Simulation summary

Task: estimate the r²SCAN+rVV10 result for Si₀.₅Ge₀.₅(100) with the buckled-dimer p(2×2) reconstruction, originally bare, with an adsorbed H density of 9.8 atoms nm⁻² (surface unit cell of 1.23 nm²) (remark: a rebuilt layer, which a real surface needn't reach; from a provisional projection; one random arrangement of the alloy).
Answer: average ICOHP of intact back bonds to Ge and Si before modification, for surface Si that bonds to 1 added H -5.82 eV and mean ICOHP of the retained back-bonds between surface Si bound to 1 newly introduced H and its Ge and Si neighbours, following modification -5.49 eV